Simulation summary

Calculations on ordered In0.25Ga0.75Se in P3m1, #156 (-1.5% (0001) biaxial strain, out-of-plane dimension fixed) with HSE06@PBE yield a calculated Eg of 1.53 eV.
With WC, we obtain for IrCo in R-3m (-0.8% biaxial strain in the (0001) plane) a calculated Eg of 0.00 eV.
With DFT-LDA, we obtain for ZrCl4 in P2/c (+2.25% shear strain between [010] and [001]) a calculated Eg of 3.22 eV.
With DFT (r2SCAN), we obtain for PtTaTiZn in P4mm, #99 a calculated Eg of 0.00 eV.
Calculations on Cl4K2Pt in P4/mmm, #123 with r²SCAN+rVV10 yield a calculated Eg of 2.07 eV.
Calculations on Pt2SiGe3 in Cm (on the lattice of Sn2SiGe3) with DFT (PBEsol) yield a calculated Eg of 0.00 eV.
With PBE0@PBE, we obtain for ordered Ge1.5Si1.5N4 in P-6, #174 ((0001) in-plane biaxial strain of +1.2%) a calculated Eg of 4.95 eV.
With DFT (r2SCAN), we obtain for beta-Fe2PO5 in I41/amd (at 5 GPa) a calculated Eg of 0.00 eV.